Computed values

Calculations on a Zn atom (bonded to 4 O; 2.95 Å from the defect) at interstitial H (charge -1; as a hydroxyl; nearest metals Zn at 2.5 Å, In at 2.5 Å, Zn at 2.6 Å, In at 2.7 Å and Zn at 2.7 Å) in amorphous indium-zinc oxide (1:3 In:Zn) with LAK on r2SCAN geometries (remark: such values missed their lab check; a learned potential made the glass; it may ionize in a larger cell; metals trap two of the electrons, and in HSE06 such forms are almost never as stable as charge +1) yield a ⁶⁷Zn quadrupolar coupling constant C_Q of 28.0 MHz.
Calculations on Pca2_1 Hf$_{0.5}$Zr$_{0.5}$O$_2$:(La,Ce) with 6.25% La and 3.12% Ce on the cation sublattice and 1.56% charge-compensating V_O on the O sublattice (no applied stress, one quasirandom Zr$_{15}$Hf$_{14}$La$_2$CeO$_{63}$ supercell, lowest-energy route found for polarity inversion of 32 f.u., path unconstrained) with DFT-LDA (remark: not checked against measurements) yield a ferroelectric switching barrier of 29.6 meV per formula unit.
With rev-vdW-DF2, we obtain for an ordered monolayer of the phosphonic acid C11H25O3P (R-PO(OH)2 → RPO3H* + ½ H2, R = undecyl) on clean iridium (111) surface (1-molecule cell, 3.93 molecules/nm²) (remark: this kind of calculation missed its lab check; such changes were mostly too negative) a change in work function after coating (Δφ) of -2.05 eV.
With HSE06-D3(BJ)//r2SCAN+rVV10 with a ωB97M-V cluster correction, we obtain for the reaction PH2* → PH* + H* (decomposition of an adsorbed fragment; the group's H moves to a surface C atom that is two bonds from its site) at two neighbouring top atoms (C-PH2 and bare C) on otherwise H-covered diamond(111) (0.88 nm² cell) (remark: not checked against measurements) a ΔE$_r$ of -0.88 eV.